Computed values

According to r2SCAN, Sc₂PSe (space group R3̄m) has a mean net atomic charge of Sc from Bader analysis of 1.67 e, a mean net atomic charge of P from Bader analysis of -1.92 e and a mean net atomic charge of Se from Bader analysis of -1.42 e.
At the r2SCAN+rVV10 level, Fe₂RhSe₄ (space group C2/m) shows a mean net atomic charge of Fe from Bader analysis of 0.83 e, a mean net atomic charge of Rh from Bader analysis of 0.26 e and a mean net atomic charge of Se from Bader analysis of -0.48 e.